- Sc₂SnTe₄ (0001) surface in R3̄m, #166: r2SCAN+rVV10 ionisation energy 5.38 eV
- K₂Ni₁₂As₇ in P6̄, #174, compare: mixture: LDA against the same mixture energy above the competing phase assemblage in the local-density approximation 64 meV/atom